Within HISS, the Cd(Ga)-Cd(Ga) associate in α-GaN (total magnetic moment 1 μB for q = -1 and 0 μB for q = -2) (remark: the pair isn't bound at some charges; such values missed their lab check) is found to have a 0 K emission peak width (FWHM) for capture of a CBM electron by the -1 charge state of 0.40 eV and a PL band width W(0 K) for hole capture by the -2 state of 0.36 eV. Within hybrid DFT (HSE06), Pt(Zr) in baddeleyite (O2Zr) (total magnetic moment 1 μB for q = -3 and 0 μB for q = -4, metastable configuration at q = -4) (remark: one charge is never the lowest (negative U); it has rearranged away from the named sites; the host also self-traps holes; such values missed their lab check) is found to have a PL band width W(0 K) for hole capture by the -4 state of 0.47 eV.